Calculated properties

| formula | symmetry | system | functional | remark | result |
|---|---|---|---|---|---|
| Mo2 Se6 Ti1 | P3m1 | neutral V_Se (site 3 of 6), 36-atom supercell, referenced to the pure elements | HSE06 | doubtful: it includes the strain energy of another functional's geometry | E_f 3.4 eV |
| InAlS3 | C2/m | sheet, 2 layers | HSE06+D3 | - | CBM depth below vacuum 4.9 eV |
| C2 Hf1 Mo1 N2 Ti2 | C2 | - | r²SCAN | - | lattice parameter a 6.177 Å; b lattice parameter 8.805 Å; length of lattice vector c 4.381 Å; crystal density 8.338 g cm⁻³; mean NN distance 2.136 Å; average bond length from Ti to its 6 closest atoms 2.175 Å |
| Co1 Cr1 Fe1 O4 | Imma | neutral O_i, simulation box of 28 atoms | HSE06 | not the ground state | near-Fermi-level density of states (DOS, window half-width ≈ 0.4 eV) 0.000 states/eV per atom; total magnetic moment per cell 44 μ_B; largest local spin magnetic moment μ_spin 4.027 μ_B |